DFT results

CrFeO3 (#62) by r²SCAN+rVV10 -> max. atomic moment 3.52 μB, magnetization 0.00 T, min(E_non-FM) − E_FM -235 meV per magnetic atom
AgBr6Os (#148) by r²SCAN+rVV10 -> max. atomic moment 1.51 μB, magnetization 0.00 T, min(E_non-FM) − E_FM -48 meV per magnetic atom
alpha-AsMn (#194) by DFT (r2SCAN) -> max. atomic moment 3.73 μB, magnetization 1.23 T, magnitude of the spin polarization at the Fermi level 7 %, min(E_non-FM) − E_FM 74.6 meV per magnetic atom; vs experimental value: ordered moment 3.5 μB (NiAs type, powder, for Mn, 130 K, magnetic form factor extrapolated to zero scattering vector, neutron diffraction), saturation magnetisation 1.09 T (extrapolated to 0 K)
Mg2MnN3 (Cmc21) by DFT (r2SCAN) -> max. atomic moment 1.62 μB, magnetization 0.00 T, min(E_non-FM) − E_FM -1 meV per magnetic atom
Mn2PdSb4Sr2 (#99) by DFT (r2SCAN) -> max. atomic moment 4.14 μB, magnetization 0.00 T, magnitude of the spin polarization at the Fermi level 0.0 %, min(E_non-FM) − E_FM -235.9 meV per magnetic atom
CrPt2Zn2 (#107) by DFT-PBE -> max. atomic moment 2.88 μB, magnetization 0.00 T, magnitude of the spin polarization at the Fermi level 0.0 %, min(E_non-FM) − E_FM -439.3 meV per magnetic atom
Fe2O4V (#12) by r²SCAN+U -> max. atomic moment 3.71 μB, magnetization 0.15 T; vs experimental value: Fe2O4V (spinel, Fd-3m): saturation moment per atom 0.103 μB (4.2 K, at 11 kG, vibrating coil magnetometer)
MnO6V2 (#139) by r²SCAN+U -> max. atomic moment 3.97 μB, magnetization 0.00 T, min(E_non-FM) − E_FM -4 meV per magnetic atom
CsKO14Si4U2 (#38) by DFT (r2SCAN) -> max. atomic moment 0.89 μB, magnetization 0.00 T, min(E_non-FM) − E_FM -7 meV per magnetic atom
FeSn2Zr6 (#189) by DFT (r2SCAN) -> max. atomic moment 1.82 μB, magnetization 0.00 T, magnitude of the spin polarization at the Fermi level 0.0 %, min(E_non-FM) − E_FM -6 meV per magnetic atom
Mn3O6Sr (#162) by DFT (r2SCAN) -> max. atomic moment 3.81 μB, magnetization 0.00 T, min(E_non-FM) − E_FM -110 meV per magnetic atom
Gd2O2(CN2) (P-3m1) by DFT-PBE -> max. atomic moment 6.79 μB, magnetization 0.00 T, min(E_non-FM) − E_FM -6 meV per magnetic atom